Computed values

We ran v2-sregTM on orthorhombic Ba1 In5 Rh2 (Immm, No. 71) and found that its calculated band gap is 0.00 eV. When orthorhombic Mo3 Pt4 W1 (Fmm2, No. 42) is calculated with BLYP, the density of states within about 0.4 eV of the Fermi level is 0.681 states/eV per atom. When rhombohedral Ga1 N1 Ti2 (R3m, No. 160) is calculated with PET-OMat-S (machine-learned potential), the formation energy is -1.20 eV/atom. When the (110) surface of TaNbW2 (P4/mmm) (6.8 Å film) is calculated with HSEsol+SOC (remark: doubtful: it includes the strain energy of another functional's geometry), the surface energy is 3.43 J/m2. We ran DFT (r2SCAN) on tetragonal Ca1 In3 Sc2 (P4/mmm, No. 123) and found that its density of states within about 0.2 eV of the Fermi level is 0.682 states/eV per atom. We ran MACE-MPA-0 (machine-learned potential) on a Hg$_{Zn}$ center in cubic Se3 Y4 Zn1 (Pm-3m, No. 221) (substituted fraction x = 1/4) and found that its substitution energy is -0.14 eV. When the (110) surface of TiPtO4 (I41md) (13.8 Å film) is calculated with HSE12+SOC, the ionization energy is 8.29 eV. We ran MACE-MPA-0 (machine-learned potential) on Ge substituting for Co (site 1 of 2) in Co2Si (Pnma) (1 in 16) and found that its substitution energy is 0.97 eV.